First-principles data

| Crystal | System | Method | Remark | Barrier to migrate 10 Å from its lowest site [eV] |
|---|---|---|---|---|
| single interstitial Pt atom in a-InGaZnO4 | charge q = +2, average of all cells | DD-PBE0 on r2SCAN geometries | not checked against measurements; a learned potential made the glass | 3.33 |
| single interstitial Ni atom in a-Y2Si2O7 | charge q = +1, average of all cells | r2SCAN+rVV10 on r2SCAN geometries | not checked against measurements; a learned potential made the glass | 1.57 |
| an extra Mo atom in amorphous SiOₓ with x = 1.75 | charge 0, mean over cells | PBEsol on r2SCAN geometries | not checked against measurements; the glass is a bond-switching model | 2.05 |
| single interstitial Ir atom in a-MgAl2O4 | charge q = 0, average of all cells | DD-PBE0 on r2SCAN geometries | not checked against measurements; a learned potential made the glass; a lower path may be missing | 2.55 |
| added Rh atom in a-SiCN:H (H content 21 at.%) | charge q = +1, average of all cells | DD-PBE0 on r2SCAN geometries | not checked against measurements; the glass is a bond-switching model; the guest binds to a flaw of the glass in some cells; may be too low, as a lower state was found | 3.41 |
| borosilicate glass with 4 B per 15 Si and one extra Mg atom | charge q = +2, average of all cells | HSE06 on r2SCAN geometries | not checked against measurements; the glass is a bond-switching model | 1.43 |
| single interstitial Ca atom in a-Zn2SiO4 | charge q = +2, average of all cells | PBEsol on r2SCAN geometries | not checked against measurements; a learned potential made the glass; a lower path may be missing | 2.36 |
| single interstitial Mn atom in a-Al2O3 | charge q = 0, average of all cells | r2SCAN+rVV10 on r2SCAN geometries | not checked against measurements; a learned potential made the glass; charge or spin leaves the guest in some cells; an electronic state is unsure; a lower path may be missing | 2.52 |
| single interstitial Co atom in a-TeO2 | charge q = +2, average of all cells | HSE06 on r2SCAN geometries | not checked against measurements; a learned potential made the glass | 1.61 |
| extra tungsten atom in amorphous hydrogenated silicon carbide (a-SiC:H) with H content of 42% | charge q = 0, average of all cells | DFT (r2SCAN) | not checked against measurements; the glass is a bond-switching model; a lower path may be missing; an electronic state is unsure; a saddle is unconfirmed | 7.49 |
| single interstitial Ir atom in a-Ta3N5 | charge q = +1, average of all cells | r2SCAN+rVV10 on r2SCAN geometries | not checked against measurements; a learned potential made the glass; a lower path may be missing; an electronic state is unsure | 2.57 |
| single interstitial Ti atom in a-AlN | charge q = +1, average of all cells | DD-PBE0 on r2SCAN geometries | not checked against measurements; a learned potential made the glass; charge or spin leaves the guest in some cells; an electronic state is unsure; a lower path may be missing | 3.68 |
| Rh interstitial in a-SiBCN with 8% H | charge q = 0, average of all cells | DFT (r2SCAN) | not checked against measurements; the glass is a bond-switching model; the guest binds to a flaw of the glass in some cells; charge or spin leaves the guest in some cells; may be too low, as a lower state was found | 2.75 |
| single interstitial Zn atom in a-ZrSiO4 | charge q = +2, average of all cells | DFT (r2SCAN) | not checked against measurements; a learned potential made the glass | 1.73 |
| single interstitial Mo atom in a-Zr2Al2O7 | charge q = +3, average of all cells | DD-PBE0 on r2SCAN geometries | not checked against measurements; a learned potential made the glass; a lower path may be missing | 4.86 |
| isolated Sn atom dissolved in a-SiO2 (OH:Si = 1:6) | charge q = 0, average of all cells | DFT (r2SCAN) | not checked against measurements; the glass is a bond-switching model; a lower path may be missing | 2.60 |
| single interstitial Ni atom in a-Ta2O5 | charge q = 0, average of all cells | r2SCAN+rVV10 on r2SCAN geometries | not checked against measurements; a learned potential made the glass | 1.13 |
| an extra Mo atom in amorphous GeS2 | charge +1, mean over cells | r2SCAN+rVV10 on r2SCAN geometries | not checked against measurements; a learned potential made the glass; the guest binds to a flaw of the glass in some cells; a lower path may be missing | 2.60 |
| Ir interstitial in a-SiOCN with 11% H | charge q = 0, average of all cells | HSE06 on r2SCAN geometries | not checked against measurements; the glass is a bond-switching model; a lower path may be missing | 3.24 |
| single interstitial Ni atom in a-La2Si2O7 | charge q = 0, average of all cells | HSE06 on r2SCAN geometries | not checked against measurements; a learned potential made the glass | 1.87 |
| single interstitial W atom in a-HfAl2O5 | charge q = +4, average of all cells | DFT (r2SCAN) | not checked against measurements; a learned potential made the glass; a saddle is unconfirmed; a lower path may be missing | 6.68 |
| single interstitial Sr atom in a-HfO2 | charge q = +2, average of all cells | HSE06 on r2SCAN geometries | not checked against measurements; a learned potential made the glass; a lower path may be missing; a saddle is unconfirmed; the glass settles at the lowest site, which raises the barrier | 6.25 |
| single interstitial Sr atom in a-AlN | charge q = +2, average of all cells | r2SCAN+rVV10 on r2SCAN geometries | not checked against measurements; a learned potential made the glass; a lower path may be missing | 4.45 |
| single interstitial Ir atom in a-Al2SiO5 | charge q = +1, average of all cells | HSE06 on r2SCAN geometries | not checked against measurements; a learned potential made the glass; a saddle is unconfirmed | 2.56 |
| single interstitial Sr atom in a-La2O3 | charge q = +2, average of all cells | PBEsol on r2SCAN geometries | not checked against measurements; a learned potential made the glass; a saddle is unconfirmed; the glass settles at the lowest site, which raises the barrier | 6.13 |
| isolated Rh atom dissolved in a-SiO2 (OH:Si = 1:6) | charge q = +1, average of all cells | DD-PBE0 on r2SCAN geometries | not checked against measurements; the glass is a bond-switching model | 0.83 |
| single interstitial Ni atom in a-Ta3N5 | charge q = 0, average of all cells | DD-PBE0 on r2SCAN geometries | not checked against measurements; a learned potential made the glass; charge or spin leaves the guest in some cells; an electronic state is unsure | 1.53 |
| single interstitial Ru atom in a-CaMgSi2O6 | charge q = 0, average of all cells | HSE06 on r2SCAN geometries | not checked against measurements; a learned potential made the glass | 2.46 |
| single interstitial Rh atom in a-GeS2 | charge q = 0, average of all cells | DFT (r2SCAN) | not checked against measurements; a learned potential made the glass; the guest binds to a flaw of the glass in some cells; a lower path may be missing; the glass settles at the lowest site, which raises the barrier | 2.05 |
| an extra Ni atom in amorphous Al3O3N | charge 0, mean over cells | DFT (r2SCAN) | not checked against measurements; a learned potential made the glass; a lower path may be missing | 2.22 |
| an extra Mo atom in amorphous SiO2 of low density | charge 0, mean over cells | HSE06 on r2SCAN geometries | not checked against measurements; the glass is a bond-switching model; an electronic state is unsure | 2.10 |
| single interstitial In atom in a-Zn2SiO4 | charge q = +3, average of all cells | DFT (r2SCAN) | not checked against measurements; a learned potential made the glass; a lower path may be missing | 3.07 |